Computed values

Calculations on the point defect O<sub>P</sub> (site 3 of 5) in Nb<sub>7</sub>TaP<sub>8</sub> [Cmm2, orthorhombic] (with 12.5% oxygen) with HSE06 hybrid DFT yield a density of states N(E) averaged over approximately E<sub>F</sub> ± 0.4 eV of 0.274 states/eV per atom. Calculations on vanadium replacing Ta in MoW<sub>3</sub>Nb<sub>3</sub>Ta [R3m, rhombohedral] (1/4 substitution) with r2SCAN meta-GGA yield a density of states N(E) averaged over approximately E<sub>F</sub> ± 0.4 eV of 0.729 states/eV per atom.